At the PET-MAD-S 1.6 (machine-learned potential) level, Sn(As) (site 2 of 3) in In2Al3As5 in Cm (1 in every 15 substituted) shows an energy of substitution of 2.1 eV.

According to MACE-MPA-0 (machine-learned potential), Ga(C) in MoCSi in I4mm (1 in every 9 substituted) has an energy of substitution of -0.8 eV.

According to DFT-PBE, a vanadium-for-tantalum substitution in TaSiC2 in P63mc (1 in every 8 substituted) has an energy of substitution of -0.1 eV.

According to rev-vdW-DF2, Br substituting for S (site 4 of 4) in TaWS4 in P-3m1 (1 in 24) has an energy of substitution of 0.0 eV.

According to PET-OMat-S (machine-learned potential), Co(Rh) in LiRh2As in Fm-3m (1 in every 16 substituted) has an energy of substitution of 0.7 eV.

At the optB88-vdW level, Cl(S) in WSSe in P-3m1 (1 in every 8 substituted) (remark: doubtful: it includes the strain energy of another functional's geometry) shows an energy of substitution of 1.4 eV.

At the DFT-r2SCAN level, F(O) (next to 2 Zr) in Ba2HfZrO6 in P4/mmm (1 in every 18 substituted) (remark: doubtful: it includes the strain energy of another functional's geometry) shows an energy of substitution of 1.1 eV.

According to DFT-PBE, As substituting for Ge (site 1 of 6) in SnSiGe2 in P3m1 (1 in 18) (remark: doubtful) has an energy of substitution of 0.4 eV.

At the DFT (LDA) level, Zn(Al) (next to 4 N) in Ga4Al2N5P in P3m1 (1 in every 8 substituted) shows an energy of substitution of 2.0 eV.

At the SevenNet-0 (machine-learned potential) level, Ag(W) in ZrWMo2Si4 in Pmm2 (1 in every 4 substituted) shows an energy of substitution of 1.4 eV.

At the PET-OMat-S (machine-learned potential) level, In substituting for Ge in Ge in P-3m1 (under -2% of biaxial strain in the (0001) plane, 1 in 36) shows an energy of substitution of 0.8 eV.

At the SevenNet-0 (machine-learned potential) level, Fe(Mn) in SrMnCoAs2 in I-4m2 (1 in every 5 substituted) shows an energy of substitution of 0.0 eV.

According to DFT-r2SCAN, O substituting for N in Hf3CN2 in P-3m1 (1 in 8) has an energy of substitution of -1.1 eV.

According to DFT-r2SCAN, P substituting for B (site 2 of 3) in hP12-WB2 in P63/mmc (1 in 32) (remark: doubtful: it includes the strain energy of another functional's geometry) has an energy of substitution of 4.8 eV.

At the DFT-PBE level, Cu(Ni) in NiB in Cmcm (1 in every 12 substituted) (remark: doubtful: it includes the strain energy of another functional's geometry) shows an energy of substitution of 1.3 eV.

According to DFT-PBEsol, Ge(In) in InAlO3 in R32 (1 in every 8 substituted) has an energy of substitution of 1.3 eV.

According to PET-OMat-S (machine-learned potential), Pb(K) in KAlF4 in I-4m2 (1 in every 8 substituted) has an energy of substitution of 3.3 eV.

According to DFT-PBEsol, S substituting for Cl (next to 1 Li) in Cs2LiInCl4 in P4mm (1 in 16) has an energy of substitution of 3.5 eV.

At the DFT-PBEsol level, Bi substituting for Sn in SnCSi6 in R3m (1 in 4) shows an energy of substitution of 0.8 eV.

According to vdW-DF-C09, Y(Zr) in anatase-type ZrO2 in I41/amd (1 in every 10 substituted) (remark: doubtful: it includes the strain energy of another functional's geometry) has an energy of substitution of 2.7 eV.

At the PET-OMat-S (machine-learned potential) level, Bi(S) in S in P3121 (1 in every 27 substituted) shows an energy of substitution of 0.4 eV.

According to PBE+D3(BJ), P(Se) in MoReS3Se in P3m1 (doped at 1 in 4, biaxially strained by -3% in the (0001) plane) has an energy of substitution of -0.4 eV.

According to SevenNet-l3i5 (machine-learned potential), Se(I) in Cs2FI in P4/mbm (1 in every 8 substituted) has an energy of substitution of 2.1 eV.

At the PET-OMat-S (machine-learned potential) level, Sn(In) in InGaAl2O6 in Cm (1 in every 4 substituted) shows an energy of substitution of 0.5 eV.